Simulation summary

compound	space group	system	theory	remark	result	measured
Hf₄N₄At₃Br	Fmm2	-	HSE06+D3(BJ)	-	shear modulus (Hill average) 33.05 GPa; Young's modulus (Hill average) 81.09 GPa; highest zone-centre vibration of the computed cell 805.6 cm⁻¹; energy of mixing from HfNAt and HfNBr in the Pmmn structure 2.144 meV/atom; Poisson's ratio (Hill average) 0.227	-
Ti2WMoS2Se6	Pmm2	-	rVV10	-	volume 21.3 Å³/atom	-
Bi₃SbS₄Br₄	P1	under biaxial strain of +2.4% in the (100) plane, other dimensions fixed	HSE06+D3(BJ)	without LO-TO splitting	highest zone-center phonon 334 cm-1	-
ZrPtCoZn	I-4m2	-	HSEsol	-	magnetic moment 0.25 μB/atom	-
Fr₂MnI₂Cl₄	I4/mmm	-	GGA-PBEsol	doubtful: so small a gap may close between the k-points	calculated band gap 0.10 eV	-
2H-ZnSe	-	-	HSE	doubtful: it includes the strain energy of another functional's geometry	energy relative to the zinc blende structure 3.34 meV/atom	-
rock-salt MgSe	Fm-3m	-2.25% uniaxial strain along [111], other dimensions held	SCAN+rVV10	-	calculated band gap 2.30 eV	unstrained MgSe (zinc blende, F-43m): band gap = 4.05 eV (300 K)
ScBiSb2Se2Te4	Pm	+0.5% biaxial strain in the (010) plane	r2SCAN+D3(BJ)	-	lattice constant a 7.362 Å; lattice constant b 4.144 Å; lattice constant c 10.52 Å; density 6.217 g/cm³; mean distance to the nearest neighbour 2.856 Å; shortest distance from Bi to its first shell of neighbours 2.977 Å	-
AgGeBi	P3m1	at the lattice parameters of AuGeBi	r2SCAN-L	-	calculated band gap 0.00 eV	-
Sn₅SSe₂Te₂	R3m	-	r²SCAN	doubtful: the gap is so narrow that the bands may be inverted	electron effective mass 0.16 m_e	-
Cu₂Si	R-3m	-	HSE	-	bulk modulus 120 GPa	-
Ta₅W	P4/mmm	-	GGA-PBEsol	-	resistivity at 300 K 12.3 μΩ cm	-
Gd₃GaC	Pm-3m	-	WC	-	density of states within about 0.2 eV of the Fermi level 0.525 states/eV per atom; spin polarisation near the Fermi level -17.13 %; largest spin moment on one atom 6.947 μB	-
FrKBr₂	R-3m	-	HSE12	-	volume 44.1 Å³/atom	-
Mg₃Pd₆AgAu₂	C2/m	-	r²SCAN	-	density of states within about 0.4 eV of the Fermi level 0.388 states/eV per atom; highest zone-centre vibration of the computed cell 241.3 cm⁻¹; energy of mixing from MgPd2Ag and MgPd2Au in the P4/mmm structure -1.134 meV/atom	-
SrIrRhO₆	P312	-	GGA-PBEsol	-	density 6.494 g/cm³; mean distance to the nearest neighbour 1.996 Å; lattice constant a 5.234 Å; lattice constant c 5.159 Å; mean distance from the Sr site to its 6 nearest neighbours 2.513 Å	-